Calculations on B1 neptunium arsenide with the free ion's multiplets yield an effective paramagnetic moment μ_eff of the isolated f-electron ion at 300 K of 2.9 μ_B.

With the free ion's multiplets, we obtain for UOSe (uranium oxyselenide) (P4/nmm) an effective paramagnetic moment μ_eff of the isolated f-electron ion at 300 K of 3.7 μ_B.

Calculations on CuCeAs2 (P4/nmm) with the free ion's multiplets yield an effective paramagnetic moment μ_eff of the isolated f-electron ion at 300 K of 2.6 μ_B.

With the free ion's multiplets, we obtain for Ca2NdMg4Ge4 (Immm) an effective paramagnetic moment μ_eff of the isolated f-electron ion at 300 K of 3.7 μ_B.

With the free ion's multiplets, we obtain for Bi4Sm2O9 (P21212) an effective paramagnetic moment μ_eff of the isolated f-electron ion at 300 K of 1.6 μ_B.

Calculations on Cu2NpAs2 (P-3m1) with the free ion's multiplets yield an effective paramagnetic moment μ_eff of the isolated f-electron ion at 300 K of 2.9 μ_B.

Calculations on PuS (plutonium monosulfide) (R-3m) with the free ion's multiplets yield an effective paramagnetic moment μ_eff of the isolated f-electron ion at 300 K of 1.4 μ_B.

With the free ion's multiplets, we obtain for CeOSe (P4/nmm) an effective paramagnetic moment μ_eff of the isolated f-electron ion at 300 K of 2.6 μ_B.

With the free ion's multiplets, we obtain for LaEuPd6 (P4/mmm) an effective paramagnetic moment μ_eff of the isolated f-electron ion at 300 K of 3.1 μ_B.

With the free ion's multiplets, we obtain for ThNdP3Se (P21/m) an effective paramagnetic moment μ_eff of the isolated f-electron ion at 300 K of 3.7 μ_B.

Calculations on RhEuSr3O6 (R-3c) with the free ion's multiplets yield an effective paramagnetic moment μ_eff of the isolated f-electron ion at 300 K of 3.1 μ_B.

Calculations on EuBaF4 (R-3m) with the free ion's multiplets yield an effective paramagnetic moment μ_eff of the isolated f-electron ion at 300 K of 7.9 μ_B.

Calculations on PaTe3 (P21/m) with the free ion's multiplets yield an effective paramagnetic moment μ_eff of the isolated f-electron ion at 300 K of 2.5 μ_B.

With the free ion's multiplets, we obtain for SmNa3Br6 (R-3) an effective paramagnetic moment μ_eff of the isolated f-electron ion at 300 K of 1.6 μ_B.

Calculations on ZrCeSb (P4/nmm) with the free ion's multiplets yield an effective paramagnetic moment μ_eff of the isolated f-electron ion at 300 K of 2.6 μ_B.